{"compound": "dissociation of adsorbed CH3NC(CH3)(O)NCH3 into adsorbed N,N'-dimethylacetamidinate and O on Rh(111)", "system": "Me-amd: N,N'-dimethylacetamidinate", "method": "harmonic transition-state theory on rev-vdW-DF2", "remark": "this method missed its lab check on barriers", "lg(k_fwd/s⁻¹) at 200 °C": 8.5, "lg(k_fwd/s⁻¹) at 300 °C": 9.4, "lg(k_fwd/s⁻¹) at 400 °C": 10.0, "log10 of the reverse rate coefficient in s⁻¹ per surface site at 300 °C, for unit coverages of the reacting species": -1.0}
{"compound": "GeH4 adsorbed on fluorinated monoclinic ZrO2(-111), with 18.0 F per nm²", "system": "coverage 0.75 per nm², intact", "method": "r²SCAN+rVV10", "remark": "the surface is metastable, as it has a lower form", "deformation energy of the surface [eV]": 0.09, "adsorbate distortion energy [eV]": 0.03, "interaction term of the adsorption energy, with adsorbate and surface in their deformed geometries [eV]": -0.43, "nonlocal dispersion contribution to the adsorption energy [eV]": -0.20, "ZPE change on adsorption [eV]": 0.05, "highest harmonic wavenumber of the adsorbate [cm-1]": 2206}
{"compound": "amorphous In-Ga oxide (In:Ga = 1:5)", "system": "Ga atom (bonded to 6 O; to 5 O without the defect; 2.38 Å from the defect) at interstitial H (charge -1; as a hydroxyl; nearest metals Ga at 2.4 Å, Ga at 2.4 Å, In at 2.5 Å, In at 2.6 Å and Ga at 3.0 Å)", "method": "r2SCAN", "remark": "such values missed their lab check; a learned potential made the glass; metals trap two of the electrons, and in HSE06 such forms are almost never as stable as charge +1", "C_Q(⁷¹Ga) [MHz]": -15.0, "asymmetry η_Q of the quadrupole coupling tensor": 0.83}
{"compound": "Ar–W pair (neutral atoms, isolated)", "system": "lowest electronic state found, relative to the separate atoms", "method": "scalar-relativistic MP2", "remark": "not checked against measurements; lacks spin-orbit coupling, which matters here", "pair potential V(r) at r = 1 Å [eV]": 140.6, "pair potential V(r) at r = 1.1 Å [eV]": 91.24, "pair potential V(r) at r = 1.2 Å [eV]": 60.58, "pair potential V(r) at r = 1.3 Å [eV]": 40.88, "pair potential V(r) at r = 1.4 Å [eV]": 27.34, "pair potential V(r) at r = 1.5 Å [eV]": 18.28}
{"compound": "the aqueous half-reaction [RuO2F(OH)(H2O)] + H2O + 2 e⁻ ⇌ [RuF(OH)5]²⁻", "method": "PBE0-D3(BJ)/SMD//B3LYP-D4 with 12 explicit outer waters", "remark": "the method's mean absolute error on like measurements is 0.19 V; a species may have a lower form", "standard electrode potential relative to the standard hydrogen electrode (SHE) [V]": 0.83}
{"compound": "amorphous phase of Cu50Ta50", "system": "without spin", "method": "r2SCAN", "remark": "not checked against measurements; a learned potential made the glass; rough, from one cell", "bulk modulus [GPa]": 190}
{"compound": "Cu", "space_group": "Fm-3m", "system": "in compression along [100], other stresses relaxed", "method": "r2SCAN", "lowest normal-mode frequency of a small supercell at 7% compression strain (center-of-mass translations omitted, negative for an unstable mode) [THz]": 2.53}
{"compound": "α-cristobalite SiO2(101) terminated by 4.9 non-geminal single silanol groups per nm²", "system": "reaction O-SiH2(NEt2)* → O-SiH2(NHEt)* + CH2=CH2 (alkene elimination; following O-H* + SiH2(NEt2)2 → O-SiH2(NEt2)* + HNEt2; the grafted Si is bonded to one O of the surface), 1.63 nm² cell", "method": "ωB97M-V//r²SCAN+rVV10", "remark": "not checked against measurements", "forward activation energy [eV]": 2.30, "ΔE‡_rev (adsorbed products) [eV]": 1.51}